r²SCAN+rVV10 shifted to the HSE06 gap gives orthorhombic YAuSnTe3 (Pnma) a calculated absorption edge offset above Eg of 0.49 eV, a photon energy hν at the 10 per micron onset of direct absorption of 1.68 eV, a direct contribution to the absorption coefficient at 589 nm of 29 per μm and an ideal solar cell efficiency η (thickness L = 0.5 μm, direct absorption) of 19.2 %. r²SCAN+rVV10 shifted to the HSE06 gap gives monoclinic LaSb3Se6 (P21/m) a calculated absorption edge offset above Eg of 0.35 eV, a photon energy hν at the 10 per micron onset of direct absorption of 2.05 eV, a direct contribution to the absorption coefficient at 589 nm of 12 per μm and an ideal solar cell efficiency η (thickness L = 0.5 μm, direct absorption) of 23.4 %. r²SCAN+rVV10 shifted to the HSE06 gap gives rhombohedral Rb3Y3TiSe8 (R-3m) a calculated absorption edge offset above Eg of 0.08 eV, a photon energy hν at the 10 per micron onset of direct absorption of 2.34 eV, a direct contribution to the absorption coefficient at 589 nm of 7.2 per μm and an ideal solar cell efficiency η (thickness L = 0.5 μm, direct absorption) of 25.2 %. r²SCAN+rVV10 shifted to the HSE06 gap gives rhombohedral Tl4YNp3Se8 (R-3m) a calculated absorption edge offset above Eg of 0.12 eV, a photon energy hν at the 10 per micron onset of direct absorption of 2.16 eV, a direct contribution to the absorption coefficient at 589 nm of 5.1 per μm and an ideal solar cell efficiency η (thickness L = 0.5 μm, direct absorption) of 24.3 %. r²SCAN shifted to the HSE06 gap gives monoclinic AgHf(BO3)2 (C2/c) a calculated absorption edge offset above Eg of 0.07 eV, a photon energy hν at the 10 per micron onset of direct absorption of 1.90 eV and an ideal solar cell efficiency η (thickness L = 0.5 μm, direct absorption) of 23.7 %. r²SCAN shifted to the HSE06 gap gives Cu2Ga2SeS3 (C2) a calculated absorption edge offset above Eg of 0.12 eV, a photon energy hν at the 10 per micron onset of direct absorption of 3.08 eV, a direct contribution to the absorption coefficient at 589 nm of 1.7 per μm and an ideal solar cell efficiency η (thickness L = 0.5 μm, direct absorption) of 21.0 %. r²SCAN+U shifted to the HSE06 gap gives tetragonal K2UWO6 (I4/mmm) a calculated absorption edge offset above Eg of 0.17 eV, a photon energy hν at the 10 per micron onset of direct absorption of 2.03 eV, a direct contribution to the absorption coefficient at 589 nm of 14 per μm and an ideal solar cell efficiency η (thickness L = 0.5 μm, direct absorption) of 26.6 %. r²SCAN+rVV10 shifted to the HSE06 gap predicts that orthorhombic SrAuScTe3 (Pnma) has a calculated absorption edge offset above Eg of 0.17 eV, a photon energy hν at the 10 per micron onset of direct absorption of 2.10 eV, a direct contribution to the absorption coefficient at 589 nm of 10 per μm and an ideal solar cell efficiency η (thickness L = 0.5 μm, direct absorption) of 24.0 %. r²SCAN shifted to the HSE06 gap predicts that LiCu2PSe4 (I-42m) has a calculated absorption edge offset above Eg of 0.06 eV, a photon energy hν at the 10 per micron onset of direct absorption of 2.33 eV, a direct contribution to the absorption coefficient at 589 nm of 4.5 per μm and an ideal solar cell efficiency η (thickness L = 0.5 μm, direct absorption) of 23.0 %. r²SCAN shifted to the HSE06 gap predicts that trigonal SrPdRhO6 (P312) has a calculated absorption edge offset above Eg of 0.23 eV, a photon energy hν at the 10 per micron onset of direct absorption of 1.44 eV, a direct contribution to the absorption coefficient at 589 nm of 18 per μm and an ideal solar cell efficiency η (thickness L = 0.5 μm, direct absorption) of 25.1 %. r²SCAN+rVV10 shifted to the HSE06 gap predicts that In3AlSb4 (I-42m) has a calculated absorption edge offset above Eg of 0.09 eV, a photon energy hν at the 10 per micron onset of direct absorption of 1.99 eV, a direct contribution to the absorption coefficient at 589 nm of 18 per μm and an ideal solar cell efficiency η (thickness L = 0.5 μm, direct absorption) of 24.7 %. r²SCAN+U shifted to the HSE06 gap predicts that triclinic Mg2MnVO6 (P1) has a calculated absorption edge offset above Eg of 0.19 eV, a photon energy hν at the 10 per micron onset of direct absorption of 2.19 eV, a direct contribution to the absorption coefficient at 589 nm of 6.0 per μm and an ideal solar cell efficiency η (thickness L = 0.5 μm, direct absorption) of 20.7 %. r²SCAN+rVV10 shifted to the HSE06 gap gives Rb2Li2P2Se6 (C2/m) a calculated absorption edge offset above Eg of 0.59 eV, a photon energy hν at the 10 per micron onset of direct absorption of 3.63 eV, a direct contribution to the absorption coefficient at 589 nm of 0.00 per μm and an ideal solar cell efficiency η (thickness L = 0.5 μm, direct absorption) of 7.7 %. r²SCAN shifted to the HSE06 gap predicts that orthorhombic K2Co2PdSe4 (Fmmm) has a calculated absorption edge offset above Eg of 0.19 eV, a photon energy hν at the 10 per micron onset of direct absorption of 1.94 eV, a direct contribution to the absorption coefficient at 589 nm of 13 per μm and an ideal solar cell efficiency η (thickness L = 0.5 μm, direct absorption) of 23.5 %. r²SCAN shifted to the HSE06 gap gives orthorhombic VPtSi (Pnma) a calculated absorption edge offset above Eg of 0.07 eV, a photon energy hν at the 10 per micron onset of direct absorption of 0.83 eV, a direct contribution to the absorption coefficient at 589 nm of 61 per μm and an ideal solar cell efficiency η (thickness L = 0.5 μm, direct absorption) of 11.2 %. r²SCAN+rVV10 shifted to the HSE06 gap predicts that orthorhombic Ba2HoInSe5 (Cmc21) (remark: 4f levels left out) has a calculated absorption edge offset above Eg of 0.13 eV, a photon energy hν at the 10 per micron onset of direct absorption of 3.45 eV, a direct contribution to the absorption coefficient at 589 nm of 0.41 per μm and an ideal solar cell efficiency η (thickness L = 0.5 μm, direct absorption) of 17.9 %.